| Formula | System | Functional | Remark | Result |
|---|---|---|---|---|
| gaseous FeCl2(CO) | name: carbonyldichloroiron | binary-encounter-Bethe (BEB) theory on Hartree-Fock orbitals with an ωB97M-V threshold | not checked against measurements | electron-impact ionization rate coefficient (Maxwellian electrons, kT = 2 eV) 1.8e-16 m³/s; electron-impact ionization rate coefficient (Maxwellian electrons, kT = 3 eV) 1.8e-15 m³/s; electron-impact ionization rate coefficient (Maxwellian electrons, kT = 5 eV) 1.3e-14 m³/s |
| gaseous AlBr3(SMe2) | name: tribromo(dimethyl sulfide)aluminium | binary-encounter-Bethe (BEB) theory on G0W0 levels//ωB97X-D3(BJ) | not checked against measurements | electron-impact ionization rate coefficient (Maxwellian electrons, kT = 2 eV) 8.1e-16 m³/s; electron-impact ionization rate coefficient (Maxwellian electrons, kT = 3 eV) 6.6e-15 m³/s; electron-impact ionization rate coefficient (Maxwellian electrons, kT = 5 eV) 4.2e-14 m³/s; electron-impact ionization rate coefficient (Maxwellian electrons, kT = 10 eV) 2e-13 m³/s |
| gaseous InMe(SH) | name: methyl(sulfanyl)indium | binary-encounter-Bethe (BEB) theory on G0W0 levels//ωB97X-D3(BJ) | not checked against measurements | electron-impact ionization rate coefficient (Maxwellian electrons, kT = 2 eV) 7.9e-16 m³/s; electron-impact ionization rate coefficient (Maxwellian electrons, kT = 3 eV) 4.8e-15 m³/s; electron-impact ionization rate coefficient (Maxwellian electrons, kT = 5 eV) 2.4e-14 m³/s; electron-impact ionization rate coefficient (Maxwellian electrons, kT = 10 eV) 1e-13 m³/s |
| gaseous TeMeCl | name: chloro(methyl)tellurium | binary-encounter-Bethe (BEB) theory on G0W0 levels//ωB97X-D3(BJ) | not checked against measurements | electron-impact ionization rate coefficient (Maxwellian electrons, kT = 2 eV) 7.2e-16 m³/s; electron-impact ionization rate coefficient (Maxwellian electrons, kT = 3 eV) 4.5e-15 m³/s; electron-impact ionization rate coefficient (Maxwellian electrons, kT = 5 eV) 2.4e-14 m³/s; electron-impact ionization rate coefficient (Maxwellian electrons, kT = 10 eV) 1e-13 m³/s |